[ωB97M-V//ωB97X-D3(BJ)] the product complex of the gas-phase ligand exchange PtCl2(CO)2 + Al(N(CH3)2)3 → Pt(N(CH3)2)Cl(CO)2 + Al(N(CH3)2)2Cl, singlet (remark: not checked against measurements): H_rel (298 K, separated reactants as zero) = -155.2 kJ/mol